Calculated properties

GeSi2N4 [Cc, monoclinic], neutral vacancy on the germanium sublattice (VGe), 28 atoms per supercell by TPSS => net spin magnetisation per cell 4 μ_B, maximum spin magnetic moment on a single atom 0.508 μ_B